- strontium fluoride (111) (Fm-3m) on top of tungsten(110) (Im-3m): r²SCAN+rVV10 (remark: an idealized interface; this method failed its lab check) inverse interfacial capacitance density at fixed ionic positions 0.1 m²/F, frozen-ion interfacial contribution to the equivalent oxide thickness 0.0 Å
- niobium-germanium(110) (Pm-3n) on top of indium arsenide (110) (F-43m): r²SCAN+rVV10 smallest cross-interface atomic separation 2.58 Å, dipole-induced potential shift at the interface -1.10 eV
- tin tungstate (010) (Pnna) on top of zinc hexafluorostannate (01-12) (R-3): r²SCAN+rVV10 work of separation W_sep 0.46 J/m², smallest cross-interface atomic separation 2.80 Å, dipole-induced potential shift at the interface -1.90 eV
- Yb3Ge5 on InGaP2(001): r²SCAN with HSE06 band edges (remark: this method failed a lab check: a barrier's change between two contacts on one III–V crystal; this method failed a lab check: a barrier's change between two nitrides or other such compounds on Si or Ge) n-type SBH 0.27 eV, p-type SBH 1.47 eV
- NiSi(010)/Si(001) contact with B dopant atoms on interfacial Si sites, 1.69 x 10^14 cm^-2: hybrid DFT (HSE06) (remark: an idealized interface; the same calculation in r2SCAN failed its lab check) energy on the substitutional site in the interior of Si relative to the main interface site 1.28 eV, substitutional impurity energy in the third atomic plane of silicon, referenced to the principal interface site 0.76 eV, relative energy when substituting for Si in the first NiSi atomic layer (main interface site = 0) 0.00 eV, ΔE (substituting for Si in bulk NiSi, relative to the main interface site) 1.48 eV
- P4/mmm TiAl(101) on Pmn21 Cu2CdGeS4(010): r²SCAN+rVV10 (remark: this method failed a lab check: work of separation) work of separation W_sep 1.87 J/m²
- CuAu(101)–Ru-terminated ruthenium monosilicide (111) interface: r²SCAN+rVV10 work of separation W_sep 2.74 J/m², W_adh (upper limit 2 × metal surface energy) 2.74 J/m², wetting angle 18 °, interface spacing 1.97 Å
- cadmium cyanamide (11-20) (R-3m)/magnesium chloride (0001) (P-3m1) stack: r²SCAN+rVV10 with HSE06 band edges valence band step from MgCl2 to CdCN2 3.83 eV, conduction band step from MgCl2 to CdCN2 0.43 eV
- Pt2Si3(10-10) (P63/mmc) on top of magnesium sulfide (100) (Fm-3m): r²SCAN+rVV10 (remark: this method failed a lab check: work of separation) work of separation W_sep 0.66 J/m²
- Ti2AlC(0001) (P63/mmc) on top of barium hydride chloride (001) (P4/nmm): r²SCAN+rVV10 (remark: this method failed a lab check: work of separation) work of separation W_sep 1.02 J/m²
- Im-3m Ta(110) on Pm-3m KMgF3(100): r²SCAN+rVV10 smallest cross-interface atomic separation 2.34 Å, dipole-induced potential shift at the interface 2.28 eV
- Ge/In0.125Al0.375Ga0.5As on Ge(110): HSE06 with spin–orbit coupling (remark: this method failed a lab check: barrier for electrons) conduction band step from Ge to In0.125Al0.375Ga0.5As 0.249 eV